Calculated properties

OH-terminated amorphous SiO₂ (4.1 OH nm⁻²), reaction O-H* + InCp → O-In* + CpH (InCp = (cyclopentadienyl)indium), cell footprint 1.45 nm², gas pressure set to 10 Pa / transition-state theory on optB88-vdW//r2SCAN+rVV10 (remark: r2SCAN+rVV10 missed its lab check on sticking probabilities; one patch of a glass that a learned potential made; the adsorbed and transition states count from slightly different forms of the surface; the slab has a lower form) / Arrhenius activation energy E_a with the adsorbed state as initial state, T = 250 °C 0.69 eV / log10 of the rate constant from the adsorbed state in s⁻¹ at 250 °C 6.3